Simulation summary

HSE06 hybrid DFT run on tetragonal Zn3HfCd2 [P4/mmm, #123] finished: atomic volume = 18.3 Å³ per atom
GW (G0W0 from r2SCAN) run on tetragonal TaHfScO6 [P4_2nm, #102] finished: computed bandgap = 5.22 eV
DFT (PBEsol) run on Sr2Cu [I4/mmm] (remark: without LO-TO splitting) finished: top zone-centre optical mode = 122 cm-1
DFT (PBEsol) run on tetragonal InPdHf2 [P4/mmm, #123] (remark: without LO-TO splitting) finished: top zone-centre optical mode = 155 cm-1
r2SCAN meta-GGA run on W3Al4 [I4/mmm] finished: lowest optical phonon frequency at Γ (imaginary shown as negative) = 95.08 cm-1
r2SCAN-L run on orthorhombic TaYN2O [Ima2, #46] finished: atomic volume = 12.4 Å³ per atom
r2SCAN+rVV10 run on monoclinic Cu2ZnCoMg2 [C2/m, #12] finished: ΔH_f = -0.03 eV/atom
MGGAC run on monoclinic Ag2Au3 [C2/m, #12], biaxially strained by +2.4% in the (001) plane finished: density of states within about 0.2 eV of the Fermi energy = 0.249 states/eV per atom
r2SCAN meta-GGA run on BaAuSi [Pmma], on the lattice of SrAuSi finished: ρ(300 K) = 29.1 μΩ-cm
r2SCAN meta-GGA run on rhombohedral Ge8S3SeTe4 [R-3m, #166] finished: atomic volume = 23.4 Å³ per atom
mBJ run on trigonal PbGeTeO6 [P312, #149] finished: m_h* (harmonic average over directions) = 0.712 mₑ
OFR2 run on rhombohedral MgPb3Se2Te2 [R3m, #160] finished: atomic volume = 28.9 Å³ per atom
r2SCAN meta-GGA run on zinc blende mercury selenide [F-43m, #216], biaxially strained by -3% in the (111) plane finished: lowest optical phonon frequency at Γ (imaginary shown as negative) = 121.9 cm-1
DFT (PBEsol) run on hexagonal KBC [P-6m2, #187] finished: ΔH_f = 0.21 eV/atom
LAK run on tetragonal AgHf3 [P4/mmm, #123] (remark: doubtful) finished: average v_F = 2.480 10⁵ m/s
DFT (PBEsol) run on VInPF6 [P3] finished: magnetization M = 0.33 μ_B/atom
r2SCAN meta-GGA run on rock salt yttrium nitride [Fm-3m, #225], +1.2% shear deformation between [001] and [110] finished: lowest optical phonon frequency at Γ (imaginary shown as negative) = 196.9 cm-1
HSE06 hybrid DFT run on monoclinic Y4Se3STe2 [C2, #5] finished: unit-cell parameter a = 6.988 Å, length of lattice vector b = 13.46 Å, c-axis lattice parameter = 6.987 Å, density = 4.617 g/cm3, nearest-neighbor distance averaged over all atoms = 2.831 Å, β angle of the conventional unit cell = 105.7 °
r2SCAN meta-GGA run on Ba2Bi2O2S3 [C2/m], -0.75% biaxial strain in the (100) plane finished: static k value = 61.0
r2SCAN+SOC run on tetragonal BiCu2LiS4 [I-42m, #121], biaxially strained by +0.75% in the (001) plane finished: density of states within about 0.2 eV of the Fermi energy = 0.413 states/eV per atom, E_strain = 0.266 meV atom⁻¹, avg. in-plane stress (+ = tension) = 0.389 GPa
MACE-MPA-0 (machine-learned potential) run on orthorhombic K2CsBr3 [Immm, #71], 4 GPa finished: atomic volume = 34.3 Å³ per atom
r2SCAN meta-GGA run on HfZr3O8 [P1] finished: electron band mass = 1.54 mₑ
MACE-MPA-0 (machine-learned potential) run on TaTiCrRu [P4mm] finished: lowest optical phonon frequency at Γ (imaginary shown as negative) = 116.4 cm-1
r2SCAN+D3(BJ)-ATM run on monoclinic Hf2Na2O5 [C2/m, #12] finished: average high-frequency dielectric constant = 2.903, direction-averaged n(0) = 1.704
WC run on cubic copper(II) sulfide [F-43m, #216] finished: ΔH_f = -0.23 eV/atom; vs measured: CuS (hexagonal, P63/mmc): formation enthalpy -53 kJ/mol
DFT-LDA run on orthorhombic Zn3MgSe3Te [Amm2, #38] finished: atomic volume = 24.0 Å³ per atom
r2SCAN meta-GGA run on tetragonal Pd2TiCa [P4/mmm, #123] finished: ΔH_f = -0.60 eV/atom
MACE-MPA-0 (machine-learned potential) run on trigonal AlVTi2C2 [P3m1, #156] (remark: without LO-TO splitting) finished: top zone-centre optical mode = 658 cm-1
r2SCAN meta-GGA run on monoclinic Ga3GeCN3 [Pm, #6] finished: atomic volume = 11.5 Å³ per atom
SG4 run on Rb2PoBr6 [I4/m] (remark: without LO-TO splitting) finished: top zone-centre optical mode = 175 cm-1
DFT (PBEsol) run on La2PtNiZn4 [Amm2] finished: density of states within about 0.2 eV of the Fermi energy = 0.468 states/eV per atom, modulus of rigidity (Hill average) = 29.03 GPa, aggregate Young's modulus Y (VRH) = 78.08 GPa, isotropic Poisson ratio (VRH) = 0.345, longitudinal wave speed c_L in a polycrystal = 3.733 km s⁻¹, S-wave velocity of the polycrystalline material = 1.817 km s⁻¹
PET-OMAD-S (machine-learned potential) run on cubic PtAu7 [Fm-3m, #225] finished: longitudinal wave speed c_L in a polycrystal = 3.261 km s⁻¹, S-wave velocity of the polycrystalline material = 1.114 km s⁻¹, Debye temperature from elastic wave velocities = 147.7 K